compound  space group  theory  result
Cu4Fe2O5  I-42d, no. 122  r2SCAN+U  maximum on-site magnetic moment 3.67 Bohr magnetons; magnetisation μ0M 0.00 T; energy by which FM order is favored over the best competing order -221 meV per magnetic atom
NaTh2AgSb2O2  P-4m2, no. 115  DFT-HSE06  computed energy band gap 0.68 eV